PBEsol gives the band of the bend of CH bonded to two C and Hf (the 5th highest in wavenumber of 5 such; 3 modes per cell) at the reacting site after the step O-Hf(C5H5)(NMe2)(OH)* + H2O → O-Hf(C5H5)(OH)2* + HNMe2 (earlier: HfCp(NMe2)3 binds at O-H and loses NMe2 as HNMe2, then H2O replaces the grafted group's NMe2 with OH, releasing HNMe2) on α-cristobalite SiO2(101) with a single-silanol density of 4.9 nm⁻² (1.6 nm² cell) (remark: such values missed their lab check in r2SCAN+rVV10; the product may have lower forms) an ω_harm (intensity-weighted mean) of 790 cm⁻¹.